Task: estimate the DFT-LDA result for a sheet of ordered SnS1.6Se0.4 [C2/m] (2 layers thick).
Answer: orientationally averaged effective hole mass (harmonic average) 0.423 mₑ